Computed values

MgCdSc8Zr2 (space group I4/mmm), +1.6% biaxial strain in the (110) plane, other dimensions held by r²SCAN → lowest optical-branch frequency at the BZ center (negative for an imaginary mode) 69.39 cm-1